Calculated properties

HSE06 predicts that GeHf2SiSb2 (P-4m2) has a volume per atom of 20 Å³ per atom.